According to MS0, TaCo2P2 (P-3m1) has a density of electronic states g(E) within roughly 0.2 eV on either side of the Fermi level of 0.475 states/eV per atom.
According to GGA-PBEsol, Na2HgSiTe4 (I-42m) (remark: doubtful: the gap is so narrow that the bands may be inverted) has a conduction-band effective mass of 0.13 m0.